| compound | system | functional | remark | result |
|---|---|---|---|---|
| B2 adsorbed on Rh(211) | - | rev-vdW-DF2 | this method missed its lab check | formation energy (reference species: BH3(g), H2(g)) -3.11 eV |
| Al(CH3)Cp adsorbed on Al-terminated RuAl(100) | - | r2SCAN+rVV10//rev-vdW-DF2 | the same calculation in rev-vdW-DF2 missed its lab check | formation energy, ΔE_form, using solid Al, CH4 gas and H2 gas as references 6.27 eV |
| interstitial O in a non-crystalline In-Ga-Zn mixed oxide (In:Ga:Zn = 1:4:1 by moles of metal) | at a site where it rests at charge 0 as a peroxide ion, with O bonded to Ga at 1.89 Å, In at 2.11 Å, and O bonded to Ga at 1.94 Å, Zn at 2.10 Å, Fermi level at the conduction band minimum, against ½O2 | HISS | a learned potential made the glass; not checked against measurements, and a related check on crystals missed; one site in one model | defect formation energy E^f[X^q] for q = 0 0.95 eV; defect formation energy E^f[X^q] for q = -2 -2.48 eV |
| CH3CO* on Pt(111) | - | optB88-vdW//rev-vdW-DF2 | the same calculation in rev-vdW-DF2 missed its lab check | formation energy relative to CH4(g), H2O(g) and H2(g) 1.49 eV |
| one added water molecule (whole or as two hydroxyls) in amorphous In-Ga-Zn oxide (In:Ga:Zn = 2:1:2) | at a site beside a void where it rests at charge 0 as two hydroxyls, with O bonded to In at 2.19 Å, Zn at 2.24 Å, In at 2.28 Å, and O bonded to Zn at 2.07 Å, Zn at 2.15 Å, In at 2.23 Å, Fermi level at the conduction band minimum, against water vapour | DFT (r2SCAN) | a learned potential made the glass; not checked against measurements, and a related check on crystals missed; without dispersion; one site in one model | defect formation energy E^f[X^q] for q = 0 -0.94 eV |
| MoN(CO)2 adsorbed on Mo/N-terminated β-Mo2N(001) | - | r2SCAN+rVV10//rev-vdW-DF2 | the same calculation in rev-vdW-DF2 missed its lab check; some starts fell apart, so it may be short-lived | E_form (ref. Mo(s), CH4(g), H2O(g), NH3(g), H2(g)) 2.89 eV |
| Co(CO)2(ads) on (Co,Si)-terminated CoSi(100) with SiCl(ads) already present at 8.5 nm⁻² | surface cell area 1.17 nm² | RPBE//rev-vdW-DF2 | the same calculation in rev-vdW-DF2 missed its lab check on clean surfaces; the layer rearranges into a higher form than its reference, and a lower one may exist; the search may have missed a lower arrangement of the layer | formation energy ΔEf with respect to solid cobalt and gaseous CH4, H2O and H2 5.02 eV; adsorption energy penalty vs. the clean surface (positive = weaker binding) 2.09 eV |
| self-trapped holes (a peroxide at charge +2) in amorphous Ga-Zn oxide (Ga:Zn = 2:1) | on atoms within a few Å of an O site at the top of the valence band, originally bonded to Zn at 1.81 Å, Zn at 1.84 Å, Zn at 1.91 Å, Fermi level at the conduction band minimum, against the perfect film | DD-PBE0 | a learned potential made the glass; not checked against measurements, and a related check on crystals missed; a single hole may be bound too weakly; one site in one model | defect formation energy E^f[X^q] for q = +1 3.28 eV |
| interstitial H in amorphous In-Ga-Zn oxide (In:Ga:Zn = 2:2:1) | mean over sites, Fermi level at the conduction band minimum, against ½H2 | DD-PBE0 | a learned potential made the glass; not checked against measurements; some of its traps are shallow in r2SCAN, and may ionise in a larger cell | defect formation energy E^f[X^q] for q = -1 0.23 eV |
| O vacancy in the near-interface region of SiO2 on polar-face 4H-SiC | 4.0 Å into the amorphous SiO2 from interface 1, the Si face, (0001), of 4H-SiC against SiO2, at a site bonded to 2 Si, Fermi level at the VBM of 4H-SiC, against O2 molecules | DFT (r2SCAN) | one site in one model; not checked against measurements | E^f (q = +1) 6.60 eV; E^f (q = 0) 6.03 eV |
| adsorbed SiBr on Si-terminated Mo3Si(110) | - | r2SCAN+rVV10//rev-vdW-DF2 | the same calculation in rev-vdW-DF2 missed its lab check | formation energy relative to SiH4(g), HBr(g) and H2(g) -1.59 eV |
| CH2N bound to the silicon-terminated (10-11) face of hexagonal-phase MoSi2 | - | RPBE//rev-vdW-DF2 | the same calculation in rev-vdW-DF2 missed its lab check | formation energy relative to CH4(g), NH3(g) and H2(g) 1.81 eV |